Within scalar-relativistic LDA, a neutral Mg atom interacting with a neutral Ga atom in vacuum (lowest electronic state found, unrestricted calculation) (remark: unlike r2SCAN's) is found to have a N<sub>α</sub> − N<sub>β</sub> at R = 1.8 Å of 1.
An Al atom (in CH3Al; bonded to C, and to 4 Mo of the surface) of reacted AlHMe2 (split into CH3Al (on Mo), H (on Mo) and CH3 (on Mo)) on bare Mo(110) surface (surface concentration Γ = 0.89 nm⁻²) was studied in r²SCAN ΔSCF on r²SCAN+rVV10 geometries (remark: not checked against measurements; other products may be lower), where its core-level Al 2p3/2 binding-energy shift (relative to Al bonded to H and 2 C in gaseous AlHMe2, after adding the adsorbate-free surface's work function) equals -3.32 eV, its initial-state part of the Al 2p3/2 shift (relative to Al bonded to H and 2 C in gaseous AlHMe2, after adding the adsorbate-free surface's work function) equals 0.52 eV and its final-state (screening) part of the Al 2p3/2 shift (relative to Al bonded to H and 2 C in gaseous AlHMe2, after adding the adsorbate-free surface's work function) equals -3.84 eV.
h-BN-like AlN constrained to flat layers with 8.33% cation-site In forming continuous columns along [0001] (Al<sub>44</sub>In<sub>4</sub>N<sub>48</sub> supercell, cell shape and volume relaxed to zero stress) was studied in HSE06 on r²SCAN+rVV10 geometries (remark: this method missed its lab check), where its computed band gap (counting any defect levels) equals 3.99 eV.
Within DFT (r2SCAN), an In atom (bonded to 5 O; 3.42 Å from the defect) at an O vacancy (charge +2; the missing O was bonded to 1 In, 1 Ga and 1 Zn; nearest metals Zn at 2.2 Å, Ga at 2.5 Å, In at 2.7 Å, Ga at 3.2 Å and In at 3.4 Å) in amorphous InGaZnO4 (cooled at 3 K/ps) (remark: not checked against measurements; a learned potential made the glass; without the cell's charged background, about 0.2 eV higher per unit of positive charge; with the core hole its sign may differ) is found to have a ΔE<sub>B</sub>(In 1s, initial state) with respect to the pristine-film In average of 0.37 eV and a defect-induced initial-state shift in the In 1s binding energy of the same atom of -0.22 eV.
α-Al<sub>3</sub>Y (structure optimized with r2SCAN) was studied in r²SCAN + spin-orbit coupling + Boltzmann transport with a constant mean free path (remark: the same calculation in r2SCAN missed its lab check; so anisotropic that a polycrystal's value can lie far from the mean), where its weak-field ordinary Hall coefficient at 295 K with the magnetic field along the a axis equals 2.51 ×10⁻¹⁰ m³/C, its low-field ordinary Hall coefficient R<sub>H</sub> at 295 K for B ∥ c equals 0.108 ×10⁻¹⁰ m³/C and its orientation-averaged normal Hall coefficient at 295 K (low field, negative for n-type conduction) equals 1.71 ×10⁻¹⁰ m³/C.
Within a collision-limit estimate on ωB97M-V//PBE0-D3(BJ), the gas-phase reaction SiCl3(hmds) → SiCl3 + hmds (hmds: bis(trimethylsilyl)amido) (remark: not checked against measurements) is found to have a log10(k∞,max/s⁻¹) at 200 °C of -31.4, a log10(k∞,max/s⁻¹) at 300 °C of -22.2 and a log10(k∞,max/s⁻¹) at 400 °C of -15.8.
Mo(NH3)(CO)3* → Mo(CO)3* + NH3* on the Mo/N-terminated β-Mo2N(001) surface was studied in r²SCAN+rVV10//rev-vdW-DF2 (remark: the same calculation in rev-vdW-DF2 missed its lab check), where its energy barrier for the surface reaction from the adsorbed initial state equals 0.95 eV.
An O atom (bonded to 1 Ga and 3 Zn at 1.87 to 2.13 Å) in amorphous In-Ga-Zn-O (In:Ga:Zn = 1:1:2) (quenched, defect-free, sample ID 5) was studied in r²SCAN with semicore states (remark: such values missed their lab check; a learned potential made the glass), where its ¹⁷O quadrupole coupling constant (C_Q) equals 3.51 MHz.
Within transition-state theory on optB88-vdW//r²SCAN+rVV10, the reaction Ru(tmm)(CO)3 → C7H5O3Ru* + H* (by C-H scission; Ru(tmm)(CO)3 = tricarbonyl(trimethylenemethane)ruthenium) at a full inhibitor layer of benzaldehyde (bound by benzaldehyde → C7H5O* + ½ H2; 2.5 per nm²), less one molecule per cell, on pristine Ru(0001) (surface cell area 1.57 nm², p = 10 Pa) (remark: not checked against measurements; assumes that the H is carried off; with estimated vibrations) is found to have a log10(r<sub>net</sub> / s⁻¹) per site at 150 °C, competing reactions neglected of -0.1, a log10(r<sub>net</sub> / s⁻¹) per site at 250 °C, competing reactions neglected of -0.3 and a log10(r<sub>net</sub> / s⁻¹) per site at 350 °C, competing reactions neglected of -0.4.
Within CCSD(T)//ωB97X-D3(BJ), gaseous SnF2I (name: difluoroiodotin) (remark: not checked against measurements) is found to have a vertical IP of 9.62 eV, an adiabatic ionization energy (AIE) of 8.89 eV and an adiabatic electron affinity (EA_a) of 4.04 eV.
Within ωB97M(2)//PBE0-D3(BJ), the gas-phase reaction SnMe2(NH2)2 → SnMe2(NH2) + NH2 (remark: not checked against measurements) is found to have a reaction enthalpy for bond cleavage at 298 K of 323.3 kJ mol⁻¹.
Within B2GP-PLYP-D3(BJ)//ωB97X-D3(BJ), gaseous CF3O (name: trifluoromethoxy radical) (remark: not checked against measurements; DFT may falsely share the charge between the ion's pieces) is found to have an adiabatic ionization energy (the cation is much stretched) of 12.75 eV.
Within transition-state theory on rev-vdW-DF2//r²SCAN+rVV10, tetrakis(dimethylamido)hafnium adsorbed on a full inhibitor layer of bis(dimethylamino)dimethylsilane (bound by SiMe2(NMe2)2 + H* → SiC4H12N* + C2H7N; 2.1 per nm²), less one molecule per cell, on amorphous SiO2 with 4.1 OH per nm² (1.45 nm² cell) (remark: not checked against measurements; one patch of a glass that a learned potential made; the reference layer relaxed to a lower form; the slab has a lower form; with estimated vibrations) is found to have a log10 of the rate coefficient for molecular desorption in s⁻¹ at 150 °C of 12.4.
a neutral Ar atom interacting with a neutral Ga atom in vacuum (lowest-energy state found, with respect to the isolated atoms) was studied in scalar-relativistic PBE0 (remark: not checked against measurements), where its interaction energy at a separation of 0.5 Å equals 1084.2 eV, its interaction energy at a separation of 0.6 Å equals 585.6 eV, its interaction energy at a separation of 0.7 Å equals 335.9 eV, its interaction energy at a separation of 0.8 Å equals 207.6 eV, its interaction energy at a separation of 0.9 Å equals 135.6 eV and its interaction energy at a separation of 1 Å equals 91.12 eV.
Within r²SCAN + transition-state theory, O-vacancy defect in a-In-Ga-Zn-O of metal composition In:Ga:Zn = 5:1:3 (atomic) (mean of the samples) (remark: a learned potential made the glass; not checked against measurements) is found to have a common logarithm of the defect's effective diffusion coefficient in cm² s⁻¹, 100 °C, E<sub>F</sub> = E<sub>C</sub>, trapping at charge 0 included of -19.7, a common logarithm of the defect's effective diffusion coefficient in cm² s⁻¹, 200 °C, E<sub>F</sub> = E<sub>C</sub>, trapping at charge 0 included of -15.9, a common logarithm of the defect's effective diffusion coefficient in cm² s⁻¹, 300 °C, E<sub>F</sub> = E<sub>C</sub>, trapping at charge 0 included of -13.4 and a common logarithm of the defect's effective diffusion coefficient in cm² s⁻¹, 400 °C, E<sub>F</sub> = E<sub>C</sub>, trapping at charge 0 included of -11.7.
Within transition-state theory on rev-vdW-DF2//r²SCAN+rVV10 (no better than guessing on published processes), the initial uptake of WF6 with no inhibitor on bare Ru(0001) surface relative to amorphous SiO<sub>2</sub> with 4.1 OH nm⁻² (gas-phase precursor at a pressure of 10 Pa) (remark: this method missed its lab check on sticking probabilities; first steps on ideal surfaces, not a film's selectivity; one patch of a glass that a learned potential made; the limits are for a further step that takes 1 s or no time; the slab has a lower form; this approach missed its lab check on selectivity; uptake on Ru(0001) may be too high) is found to have a log10 uptake-rate ratio, Ru(0001) over SiO<sub>2</sub>, at 250 °C (lower bound) of -1.4, a log10 uptake-rate ratio, Ru(0001) over SiO<sub>2</sub>, at 400 °C (lower bound) of -3.7, a log10 uptake-rate ratio, Ru(0001) over SiO<sub>2</sub>, at 550 °C (lower bound) of -5.1, an upper bound of log_10(r_Ru(0001)/r_SiO<sub>2</sub>), r = uptake rate, at 250 °C of 7.0, an upper bound of log_10(r_Ru(0001)/r_SiO<sub>2</sub>), r = uptake rate, at 400 °C of 6.0 and an upper bound of log_10(r_Ru(0001)/r_SiO<sub>2</sub>), r = uptake rate, at 550 °C of 5.1.
Within DFT (r2SCAN), a Zn atom (bonded to 5 O; 2.55 Å from the defect) at interstitial H (charge +1; as a hydroxyl; nearest metals Ga at 2.4 Å, Zn at 2.5 Å, Ga at 3.1 Å, In at 3.2 Å and Zn at 3.7 Å) in amorphous In-Ga-Zn oxide (In:Ga:Zn = 3:2:1) (remark: such values missed their lab check; a learned potential made the glass) is found to have a ⁶⁷Zn quadrupole coupling C_Q (eQV_zz/h) of 18.8 MHz and an EFG tensor asymmetry of 0.26.
the aqueous equilibrium [La(H2O)9]³⁺ ⇌ [La(OH)(H2O)7]²⁺ + H2O + H⁺ was studied in r²SCAN-D4/SMD//B3LYP-D4 with no outer waters and a literature proton hydration energy (remark: the same calculation in ωB97M-V/SMD missed its lab check; the method's mean absolute error on like measurements is 4.0 log units), where its dissociation constant (pKa, 25 °C) equals 11.4.
An In atom (bonded to 5 O; 3.73 Å from the defect) at an O vacancy holding one H (charge +1; as H on metal; the missing O was bonded to 1 In and 2 Zn; nearest metals In at 1.8 Å, Zn at 2.1 Å, Zn at 2.7 Å, In at 3.6 Å and In at 3.6 Å) in amorphous In-Zn mixed oxide with a molar In-to-Zn ratio of 5:1 was studied in DFT (r2SCAN) (remark: such values missed their lab check, which had only other elements; a learned potential made the glass), where its ¹¹⁵In nuclear quadrupole coupling constant (C_Q) equals 228 MHz and its EFG tensor asymmetry equals 0.41.
an isolated HfO<sub>2</sub>(110) slab of 5 cation layers cleaved from the bulk polar orthorhombic Pmn21 phase (top and bottom surfaces each with 2 O swapped for as many NH per 47 Å², Miller indices of the 3.4 × 5.1 × 3.8 Å cell) was studied in r²SCAN+rVV10 (remark: not checked against measurements), where its average bond distance in metal layer 1 counting inward from the surface (mean of top and bottom) equals 2.126 angstrom, its average bond distance in metal layer 2 counting inward from the surface (mean of top and bottom) equals 2.130 angstrom and its average bond distance in metal layer 3 counting inward from the surface (mean of top and bottom) equals 2.128 angstrom.
a free-standing (112) film of 8 cation layers cut from tetragonal (P42/nmc) Hf0.5Zr0.5O2 (indexed on a 3.6 × 3.6 × 5.2 Å cell, Hf and Zr in alternate planes, with 2 H2O taken up on each face per 37 Å² cell) was studied in one-shot HSE06 on r²SCAN+rVV10 orbitals and geometries (remark: this method missed its lab check; it may have no barrier to the lower form; sensitive to the arrangement of H; only metastable; the k-mesh can miss a band edge), where its depth of the bulk valence band maximum below the average of the two surface vacuum levels equals 7.84 eV.
W<sub>2</sub>N (I4<sub>1</sub>/amd) was studied in DFT (r2SCAN) (remark: not checked against measurements; the lattice has imaginary phonons at 295 K in one or more functionals), where its G/A (ballistic) across (001) equals 0.731 ×10¹⁵ S/m², its G/A (ballistic) across (100) equals 0.882 ×10¹⁵ S/m², its G/A (ballistic) across (110) equals 0.877 ×10¹⁵ S/m², its G/A (ballistic) across (101) equals 0.873 ×10¹⁵ S/m², its G/A (ballistic) across (111) equals 0.876 ×10¹⁵ S/m² and its direction-averaged specific Sharvin conductance equals 0.853 ×10¹⁵ S/m².
gaseous Se(OH) (name: hydroxoselenium) was studied in ωB97M-V//ωB97X-D3(BJ) (remark: not checked against measurements), where its vertical IP equals 9.27 eV, its adiabatic ionization energy (AIE) equals 9.13 eV, its electron affinity (vertical) equals 1.53 eV, its adiabatic electron affinity (EA_a) equals 1.71 eV and its VDE of the anion equals 1.85 eV.
Cl interstitial in amorphous In-Ga-Zn-O (In:Ga:Zn = 1:4:1) (form at this site for q = -1: chloride ion, bonds: Cl–Zn 2.33 Å and Cl–In 2.71 Å, E<sub>C</sub> − E<sub>F</sub> = 0 eV, reference: ½Cl<sub>2</sub>) was studied in DFT (r2SCAN) (remark: a learned potential made the glass; not checked against measurements; one site in one model), where its E<sub>form</sub>, charge state -1 equals -1.27 eV.